First-principles data

- orthorhombic lithium zinc phosphate (Pna21, orthorhombic), holes in the valence band: r²SCAN + spin-orbit coupling thermoelectric power at 600 K and a carrier density of 1e+18 cm⁻³ 801 μV K⁻¹, thermoelectric power at 600 K and a carrier density of 1e+19 cm⁻³ 603 μV K⁻¹, thermoelectric power at 600 K and a carrier density of 1e+20 cm⁻³ 404 μV K⁻¹, thermoelectric power at 600 K and a carrier density of 1e+21 cm⁻³ 208 μV K⁻¹
- β-beryllium oxide, CB electrons: r²SCAN + spin-orbit coupling thermoelectric power at 600 K and a carrier density of 1e+18 cm⁻³ -514 μV K⁻¹, thermoelectric power at 600 K and a carrier density of 1e+19 cm⁻³ -318 μV K⁻¹, thermoelectric power at 600 K and a carrier density of 1e+20 cm⁻³ -140 μV K⁻¹
- orthorhombic CN4Si2 (Aea2, orthorhombic), CB electrons: HSE06 + spin-orbit coupling thermoelectric power at 600 K and a carrier density of 1e+18 cm⁻³ -666 μV K⁻¹, thermoelectric power at 600 K and a carrier density of 1e+19 cm⁻³ -468 μV K⁻¹, thermoelectric power at 600 K and a carrier density of 1e+20 cm⁻³ -275 μV K⁻¹, thermoelectric power at 600 K and a carrier density of 1e+21 cm⁻³ -117 μV K⁻¹
- CaLaAgF6 (P3), electrons: r²SCAN + spin-orbit coupling thermoelectric power at 600 K and a carrier density of 1e+18 cm⁻³ -544 μV K⁻¹, thermoelectric power at 600 K and a carrier density of 1e+19 cm⁻³ -347 μV K⁻¹, thermoelectric power at 600 K and a carrier density of 1e+20 cm⁻³ -164 μV K⁻¹, thermoelectric power at 600 K and a carrier density of 1e+21 cm⁻³ -46 μV K⁻¹
- monoclinic ammonium metaarsenite (P21/c, monoclinic), holes in the valence band: HSE06 + spin-orbit coupling thermoelectric power at 600 K and a carrier density of 1e+18 cm⁻³ 750 μV K⁻¹, thermoelectric power at 600 K and a carrier density of 1e+19 cm⁻³ 552 μV K⁻¹, thermoelectric power at 600 K and a carrier density of 1e+20 cm⁻³ 354 μV K⁻¹, thermoelectric power at 600 K and a carrier density of 1e+21 cm⁻³ 161 μV K⁻¹
- cotunnite-type PbBr2 (Pnma), electrons: r²SCAN + spin-orbit coupling thermoelectric power at 600 K and a carrier density of 1e+18 cm⁻³ -758 μV K⁻¹, thermoelectric power at 600 K and a carrier density of 1e+19 cm⁻³ -559 μV K⁻¹, thermoelectric power at 600 K and a carrier density of 1e+20 cm⁻³ -361 μV K⁻¹, thermoelectric power at 600 K and a carrier density of 1e+21 cm⁻³ -164 μV K⁻¹
- AsPO5 (C2/c), electrons: r²SCAN + spin-orbit coupling thermoelectric power at 600 K and a carrier density of 1e+18 cm⁻³ -558 μV K⁻¹, thermoelectric power at 600 K and a carrier density of 1e+19 cm⁻³ -361 μV K⁻¹, thermoelectric power at 600 K and a carrier density of 1e+20 cm⁻³ -177 μV K⁻¹, thermoelectric power at 600 K and a carrier density of 1e+21 cm⁻³ -61 μV K⁻¹
- orthorhombic CuS3Ta (Pnma, orthorhombic), CB electrons: r²SCAN + spin-orbit coupling (remark: The undoped crystal's own electrons and holes change the coefficient by 10 μV/K or more up to 10¹⁹ per cm³ at 600 K and up to 10²⁰ at 900 K, and the second set's often at heavier doping and lower temperature too. Those values hang on the gap, and on giving electrons and holes the same relaxation time. r2SCAN usually makes a gap too narrow. HSE06 gives these bands a gap of 1.15 eV) thermoelectric power at 600 K and a carrier density of 1e+18 cm⁻³ -292 μV K⁻¹, thermoelectric power at 600 K and a carrier density of 1e+19 cm⁻³ -482 μV K⁻¹, thermoelectric power at 600 K and a carrier density of 1e+20 cm⁻³ -298 μV K⁻¹, thermoelectric power at 600 K and a carrier density of 1e+21 cm⁻³ -113 μV K⁻¹
- K2(HCO3)F·H2O (P21/m), electrons: HSE06 + spin-orbit coupling thermoelectric power at 600 K and a carrier density of 1e+18 cm⁻³ -518 μV K⁻¹, thermoelectric power at 600 K and a carrier density of 1e+19 cm⁻³ -322 μV K⁻¹, thermoelectric power at 600 K and a carrier density of 1e+20 cm⁻³ -143 μV K⁻¹
- orthorhombic osmium diboride, CB electrons: r²SCAN + spin-orbit coupling (remark: The undoped crystal's own electrons and holes change the coefficient by 10 μV/K or more up to 10²¹ per cm³ at 300 K, up to 10²¹ at 600 K and up to 10²¹ at 900 K, and the second set's often at heavier doping and lower temperature too. Those values hang on the overlap, and on giving electrons and holes the same relaxation time. r2SCAN can close a real gap. HSE06 gives these bands no gap) thermoelectric power at 600 K and a carrier density of 1e+18 cm⁻³ -4 μV K⁻¹, thermoelectric power at 600 K and a carrier density of 1e+19 cm⁻³ -4 μV K⁻¹, thermoelectric power at 600 K and a carrier density of 1e+20 cm⁻³ -4 μV K⁻¹, thermoelectric power at 600 K and a carrier density of 1e+21 cm⁻³ -5 μV K⁻¹
- trigonal Mo2Se6W (P3m1, trigonal), CB electrons: r²SCAN + spin-orbit coupling (remark: The undoped crystal's own electrons and holes change the coefficient by 10 μV/K or more up to 10¹⁸ per cm³ at 900 K, and the second set's often at heavier doping and lower temperature too. Those values hang on the gap, and on giving electrons and holes the same relaxation time. r2SCAN usually makes a gap too narrow. HSE06 gives these bands a gap of 1.31 eV) thermoelectric power at 600 K and a carrier density of 1e+18 cm⁻³ -698 μV K⁻¹, thermoelectric power at 600 K and a carrier density of 1e+19 cm⁻³ -500 μV K⁻¹, thermoelectric power at 600 K and a carrier density of 1e+20 cm⁻³ -305 μV K⁻¹, thermoelectric power at 600 K and a carrier density of 1e+21 cm⁻³ -128 μV K⁻¹
- nitratine (sodium nitrate) (R-3c, rhombohedral), CB electrons: HSE06 + spin-orbit coupling thermoelectric power at 600 K and a carrier density of 1e+18 cm⁻³ -705 μV K⁻¹, thermoelectric power at 600 K and a carrier density of 1e+19 cm⁻³ -507 μV K⁻¹, thermoelectric power at 600 K and a carrier density of 1e+20 cm⁻³ -310 μV K⁻¹, thermoelectric power at 600 K and a carrier density of 1e+21 cm⁻³ -128 μV K⁻¹
- tetragonal Cu2Si2Th (I4/mmm, tetragonal), holes in the valence band: r²SCAN + spin-orbit coupling (remark: The undoped crystal's own electrons and holes change the coefficient by 10 μV/K or more up to 10²¹ per cm³ at 300 K, up to 10²¹ at 600 K and up to 10²¹ at 900 K, and the second set's often at heavier doping and lower temperature too. Those values, of which some even have their sign reversed, hang on the overlap, and on giving electrons and holes the same relaxation time. r2SCAN can close a real gap) thermoelectric power at 600 K and a carrier density of 1e+18 cm⁻³ 2 μV K⁻¹, thermoelectric power at 600 K and a carrier density of 1e+19 cm⁻³ 2 μV K⁻¹, thermoelectric power at 600 K and a carrier density of 1e+20 cm⁻³ 2 μV K⁻¹, thermoelectric power at 600 K and a carrier density of 1e+21 cm⁻³ 5 μV K⁻¹
- monoclinic CuGaSSe (Cc, monoclinic), holes in the valence band: r²SCAN + spin-orbit coupling (remark: The undoped crystal's own electrons and holes change the coefficient by 10 μV/K or more up to 10¹⁸ per cm³ at 900 K, and the second set's often at heavier doping and lower temperature too. Those values hang on the gap, and on giving electrons and holes the same relaxation time. r2SCAN usually makes a gap too narrow. HSE06 gives these bands a gap of 1.72 eV) thermoelectric power at 600 K and a carrier density of 1e+18 cm⁻³ 629 μV K⁻¹, thermoelectric power at 600 K and a carrier density of 1e+19 cm⁻³ 433 μV K⁻¹, thermoelectric power at 600 K and a carrier density of 1e+20 cm⁻³ 254 μV K⁻¹, thermoelectric power at 600 K and a carrier density of 1e+21 cm⁻³ 127 μV K⁻¹
- monoclinic AsBa2SbSn (P21/m, monoclinic), CB electrons: r²SCAN + spin-orbit coupling (remark: The undoped crystal's own electrons and holes change the coefficient by 10 μV/K or more up to 10¹⁸ per cm³ at 300 K, up to 10¹⁹ at 600 K and up to 10¹⁹ at 900 K, and the second set's often at heavier doping and lower temperature too. Those values hang on the gap, and on giving electrons and holes the same relaxation time. r2SCAN usually makes a gap too narrow. HSE06 gives these bands a gap of 0.28 eV) thermoelectric power at 600 K and a carrier density of 1e+18 cm⁻³ -114 μV K⁻¹, thermoelectric power at 600 K and a carrier density of 1e+19 cm⁻³ -155 μV K⁻¹, thermoelectric power at 600 K and a carrier density of 1e+20 cm⁻³ -100 μV K⁻¹
- orthorhombic In4PbSr3 (Cmcm, orthorhombic), holes in the valence band: r²SCAN + spin-orbit coupling (remark: The undoped crystal's own electrons and holes change the coefficient by 10 μV/K or more up to 10²⁰ per cm³ at 300 K, up to 10²¹ at 600 K and up to 10²¹ at 900 K, and the second set's often at heavier doping and lower temperature too. Those values hang on the overlap, and on giving electrons and holes the same relaxation time. r2SCAN can close a real gap. HSE06 gives these bands no gap) thermoelectric power at 600 K and a carrier density of 1e+18 cm⁻³ 3 μV K⁻¹, thermoelectric power at 600 K and a carrier density of 1e+19 cm⁻³ 4 μV K⁻¹, thermoelectric power at 600 K and a carrier density of 1e+20 cm⁻³ 6 μV K⁻¹, thermoelectric power at 600 K and a carrier density of 1e+21 cm⁻³ 19 μV K⁻¹
- tetragonal IrSi3Sm (I4mm, tetragonal), CB electrons: r²SCAN + spin-orbit coupling (remark: The undoped crystal's own electrons and holes change the coefficient by 10 μV/K or more up to 10²¹ per cm³ at 300 K, up to 10²¹ at 600 K and up to 10²¹ at 900 K, and the second set's often at heavier doping and lower temperature too. Those values, of which some even have their sign reversed, hang on the overlap, and on giving electrons and holes the same relaxation time. In the DFT code and without spin-orbit coupling, HSE06 gives these bands no gap) thermoelectric power at 600 K and a carrier density of 1e+18 cm⁻³ 4 μV K⁻¹, thermoelectric power at 600 K and a carrier density of 1e+19 cm⁻³ 4 μV K⁻¹, thermoelectric power at 600 K and a carrier density of 1e+20 cm⁻³ 4 μV K⁻¹, thermoelectric power at 600 K and a carrier density of 1e+21 cm⁻³ 2 μV K⁻¹
- orthorhombic Au2BaS4Sn (I222, orthorhombic), CB electrons: HSE06 + spin-orbit coupling thermoelectric power at 600 K and a carrier density of 1e+18 cm⁻³ -468 μV K⁻¹, thermoelectric power at 600 K and a carrier density of 1e+19 cm⁻³ -274 μV K⁻¹, thermoelectric power at 600 K and a carrier density of 1e+20 cm⁻³ -109 μV K⁻¹, thermoelectric power at 600 K and a carrier density of 1e+21 cm⁻³ -59 μV K⁻¹
- SrNb2O6 (Pbam), electrons: HSE06 + spin-orbit coupling thermoelectric power at 600 K and a carrier density of 1e+18 cm⁻³ -593 μV K⁻¹, thermoelectric power at 600 K and a carrier density of 1e+19 cm⁻³ -396 μV K⁻¹, thermoelectric power at 600 K and a carrier density of 1e+20 cm⁻³ -207 μV K⁻¹, thermoelectric power at 600 K and a carrier density of 1e+21 cm⁻³ -64 μV K⁻¹
- tetragonal Ag2MgSnTe4 (I-4, tetragonal), holes in the valence band: r²SCAN + spin-orbit coupling (remark: The undoped crystal's own electrons and holes change the coefficient by 10 μV/K or more up to 10¹⁸ per cm³ at 600 K and up to 10¹⁹ at 900 K, and the second set's often at heavier doping and lower temperature too. Those values, of which some even have their sign reversed, hang on the gap, and on giving electrons and holes the same relaxation time. r2SCAN usually makes a gap too narrow. HSE06 gives these bands a gap of 0.89 eV) thermoelectric power at 600 K and a carrier density of 1e+18 cm⁻³ 494 μV K⁻¹, thermoelectric power at 600 K and a carrier density of 1e+19 cm⁻³ 371 μV K⁻¹, thermoelectric power at 600 K and a carrier density of 1e+20 cm⁻³ 193 μV K⁻¹, thermoelectric power at 600 K and a carrier density of 1e+21 cm⁻³ 74 μV K⁻¹
- orthorhombic GST124 (Pbam, orthorhombic), holes in the valence band: HSE06 + spin-orbit coupling thermoelectric power at 600 K and a carrier density of 1e+18 cm⁻³ 62 μV K⁻¹, thermoelectric power at 600 K and a carrier density of 1e+19 cm⁻³ 373 μV K⁻¹, thermoelectric power at 600 K and a carrier density of 1e+20 cm⁻³ 230 μV K⁻¹, thermoelectric power at 600 K and a carrier density of 1e+21 cm⁻³ 72 μV K⁻¹
- BaMg2Hf2O7 (I4/mmm), electrons: HSE06 + spin-orbit coupling thermoelectric power at 600 K and a carrier density of 1e+18 cm⁻³ -608 μV K⁻¹, thermoelectric power at 600 K and a carrier density of 1e+19 cm⁻³ -410 μV K⁻¹, thermoelectric power at 600 K and a carrier density of 1e+20 cm⁻³ -219 μV K⁻¹, thermoelectric power at 600 K and a carrier density of 1e+21 cm⁻³ -80 μV K⁻¹
- RbScCr2O8 (C2/m), holes: r²SCAN + spin-orbit coupling thermoelectric power at 600 K and a carrier density of 1e+18 cm⁻³ 757 μV K⁻¹, thermoelectric power at 600 K and a carrier density of 1e+19 cm⁻³ 559 μV K⁻¹, thermoelectric power at 600 K and a carrier density of 1e+20 cm⁻³ 361 μV K⁻¹, thermoelectric power at 600 K and a carrier density of 1e+21 cm⁻³ 169 μV K⁻¹
- tetragonal Ag2AsCuSe4 (I-4, tetragonal), CB electrons: r²SCAN + spin-orbit coupling (remark: The undoped crystal's own electrons and holes change the coefficient by 10 μV/K or more up to 10¹⁹ per cm³ at 300 K, up to 10²⁰ at 600 K and up to 10²⁰ at 900 K, and the second set's often at heavier doping and lower temperature too. Those values hang on the gap, and on giving electrons and holes the same relaxation time. r2SCAN can close a real gap. HSE06 gives these bands a gap of 0.41 eV) thermoelectric power at 600 K and a carrier density of 1e+18 cm⁻³ -28 μV K⁻¹, thermoelectric power at 600 K and a carrier density of 1e+19 cm⁻³ -61 μV K⁻¹, thermoelectric power at 600 K and a carrier density of 1e+20 cm⁻³ -136 μV K⁻¹, thermoelectric power at 600 K and a carrier density of 1e+21 cm⁻³ -65 μV K⁻¹